Within r2SCAN+rVV10, melt-quenched amorphous Ge13Se65Te22 (remark: a learned potential made the glass; its conductivities tend to be high) is found to have a Cahill-Pohl lower limit to the thermal conductivity at room temperature of 0.23 W m-1 K-1, a high-T Cahill-Watson-Pohl minimum thermal conductivity of 0.23 W m-1 K-1, a longitudinal sound velocity of 2.03 km/s and a transverse elastic wave velocity of 1.08 km/s.

Within a learned potential, melt-quenched amorphous 84.2SiO2-5.3La2O3-10.5MgO (mol%) is found to have a dens. of 2.665 g/cm3, a number density (ρN) of 66.895 atoms/nm³ and a mean coordination of the cations of 4.287.

Within r2SCAN+rVV10, melt-quenched amorphous Sn0.8Hf0.15In0.05O1.975 (remark: a learned potential made the glass) is found to have a mass density ρm of 7.03 g/cm3.

amorphous Si79Ti16Mg5 oxide was studied in r2SCAN+rVV10 (remark: a learned potential made the glass; this method failed its lab check; its conductivities tend to be low), where its vibrational thermal conductivity at 100 K in the Allen–Feldman model equals 0.453 W m-1 K-1, its vibrational thermal conductivity at 150 K in the Allen–Feldman model equals 0.616 W m-1 K-1, its vibrational thermal conductivity at 200 K in the Allen–Feldman model equals 0.727 W m-1 K-1, its vibrational thermal conductivity at 250 K in the Allen–Feldman model equals 0.807 W m-1 K-1, its vibrational thermal conductivity at 400 K in the Allen–Feldman model equals 0.950 W m-1 K-1 and its vibrational thermal conductivity at 500 K in the Allen–Feldman model equals 1.00 W m-1 K-1.

Within hybrid DFT (HSE06), melt-quenched amorphous Si0.4N0.4O0.2 (remark: a learned potential made the glass) is found to have a computed band gap with tail states included of 4.68 eV.

Within r2SCAN+rVV10, amorphous Ta60Nb30Y10 oxide (remark: a learned potential made the glass; this method failed its lab check; its conductivities tend to be low) is found to have a vibrational thermal conductivity at 600 K in the Allen–Feldman model of 0.784 W m-1 K-1.

melt-quenched amorphous As22Se78 was studied in r2SCAN+rVV10 (remark: a learned potential made the glass; its conductivities tend to be high), where its Cahill-Pohl lower limit to the thermal conductivity at room temperature equals 0.23 W m-1 K-1, its high-T Cahill-Watson-Pohl minimum thermal conductivity equals 0.24 W m-1 K-1, its longitudinal sound velocity equals 2.01 km/s and its transverse elastic wave velocity equals 1.06 km/s.

a-B6C7Co82P5 was studied in DFT (r2SCAN) (remark: a learned potential made the glass), where its cv (harmonic, 100 K) equals 0.233 J g⁻¹ K⁻¹, its cv (harmonic, 150 K) equals 0.323 J g⁻¹ K⁻¹, its cv (harmonic, 200 K) equals 0.376 J g⁻¹ K⁻¹, its cv (harmonic, 250 K) equals 0.407 J g⁻¹ K⁻¹, its cv (harmonic, 300 K) equals 0.428 J g⁻¹ K⁻¹ and its cv (harmonic, 400 K) equals 0.451 J g⁻¹ K⁻¹.